DFT results

## CaRuF6 (C2/m)
r2SCAN+rVV10 shifted to the HSE06 gap results
calculated absorption onset energy minus bandgap: 0.08 eV
threshold energy for direct absorption of 10 per micrometer: 4.14 eV
optical absorption coefficient for vertical transitions at a wavelength of 589 nm: 0.00 per μm
ideal PCE at 0.5 μm absorber thickness (direct transitions only): 3.0 %

## Li5AtCl4 (P3m1)
r2SCAN shifted to the HSE06 gap with spin–orbit coupling results
calculated absorption onset energy minus bandgap: 1.75 eV
threshold energy for direct absorption of 10 per micrometer: 5.21 eV
optical absorption coefficient for vertical transitions at a wavelength of 589 nm: 0.00 per μm
ideal PCE at 0.5 μm absorber thickness (direct transitions only): 3.3 %

## FrTiSe2 (C2/c)
r2SCAN+rVV10 shifted to the HSE06 gap results
calculated absorption onset energy minus bandgap: 0.56 eV
threshold energy for direct absorption of 10 per micrometer: 3.10 eV
optical absorption coefficient for vertical transitions at a wavelength of 589 nm: 0.40 per μm
ideal PCE at 0.5 μm absorber thickness (direct transitions only): 11.0 %

## Cs4CuSb2Cl12 (C2/m)
r2SCAN+rVV10 shifted to the HSE06 gap results
calculated absorption onset energy minus bandgap: 0.06 eV
threshold energy for direct absorption of 10 per micrometer: 1.53 eV
optical absorption coefficient for vertical transitions at a wavelength of 589 nm: 16 per μm
ideal PCE at 0.5 μm absorber thickness (direct transitions only): 29.9 %

## ZrTeS4 (C2/m)
r2SCAN+rVV10 shifted to the HSE06 gap results
calculated absorption onset energy minus bandgap: 0.23 eV
threshold energy for direct absorption of 10 per micrometer: 1.84 eV
ideal PCE at 0.5 μm absorber thickness (direct transitions only): 27.4 %

## Ce3CrN6 (Cmc21)
r2SCAN shifted to the HSE06 gap results
calculated absorption onset energy minus bandgap: 0.06 eV
threshold energy for direct absorption of 10 per micrometer: 2.56 eV
optical absorption coefficient for vertical transitions at a wavelength of 589 nm: 0.00 per μm
ideal PCE at 0.5 μm absorber thickness (direct transitions only): 13.9 %

## Bi3PS3 (P21/m)
r2SCAN+rVV10 shifted to the HSE06 gap results
calculated absorption onset energy minus bandgap: 0.13 eV
threshold energy for direct absorption of 10 per micrometer: 1.28 eV
optical absorption coefficient for vertical transitions at a wavelength of 589 nm: 66 per μm
ideal PCE at 0.5 μm absorber thickness (direct transitions only): 24.8 %

## LiTl3Te2S6 (C2/m)
r2SCAN shifted to the HSE06 gap with spin–orbit coupling results
calculated absorption onset energy minus bandgap: 0.41 eV
threshold energy for direct absorption of 10 per micrometer: 1.34 eV
optical absorption coefficient for vertical transitions at a wavelength of 589 nm: 41 per μm
ideal PCE at 0.5 μm absorber thickness (direct transitions only): 11.1 %

## MgZn2Ti3O8 (C2/m)
r2SCAN+U shifted to the HSE06 gap results
calculated absorption onset energy minus bandgap: 0.20 eV
threshold energy for direct absorption of 10 per micrometer: 1.83 eV
optical absorption coefficient for vertical transitions at a wavelength of 589 nm: 39 per μm
ideal PCE at 0.5 μm absorber thickness (direct transitions only): 23.4 %

## CsMgVI6 (C2)
r2SCAN+U+rVV10 shifted to the HSE06 gap results
calculated absorption onset energy minus bandgap: 0.14 eV
threshold energy for direct absorption of 10 per micrometer: 3.22 eV
optical absorption coefficient for vertical transitions at a wavelength of 589 nm: 3.5 per μm
ideal PCE at 0.5 μm absorber thickness (direct transitions only): 20.8 %

## Al2Po3 (Imm2)
r2SCAN+rVV10 shifted to the HSE06 gap results
calculated absorption onset energy minus bandgap: 0.58 eV
threshold energy for direct absorption of 10 per micrometer: 2.35 eV
optical absorption coefficient for vertical transitions at a wavelength of 589 nm: 4.4 per μm
ideal PCE at 0.5 μm absorber thickness (direct transitions only): 14.0 %

## AgMgRuF6 (P-31c)
r2SCAN shifted to the HSE06 gap results
calculated absorption onset energy minus bandgap: 0.10 eV
threshold energy for direct absorption of 10 per micrometer: 4.53 eV
optical absorption coefficient for vertical transitions at a wavelength of 589 nm: 0.00 per μm
ideal PCE at 0.5 μm absorber thickness (direct transitions only): 3.3 %